DFT results

- La2Si3O9 [P63/m], (10-11) surface, ending in SiO over O: r²SCAN filled surface-state level above E_v 0.65 eV, mean in-plane tensile surface stress -0.1 N/m
- ordered GeSe₀.₂₅S₀.₇₅ [P1̄], (1̄12)-oriented surface, outermost layer 2 S, subsurface Se: r2SCAN+rVV10 filled surface-state level above E_v 0.14 eV, mean in-plane tensile surface stress 0.1 N/m
- K2 O19 Si8 Zn2 [C2], (201̄)-oriented surface, outermost layer O, subsurface Zn and O: r²SCAN filled surface-state level above E_v 0.83 eV, unoccupied surface-state depth (E_c − E_ss) 0.15 eV, mean in-plane tensile surface stress -0.2 N/m
- hexagonal delafossite CuScO₂, (101̄0)-oriented surface, outermost layer CuO₂, subsurface 2 Sc: r²SCAN filled surface-state level above E_v 0.19 eV, mean in-plane tensile surface stress 0.6 N/m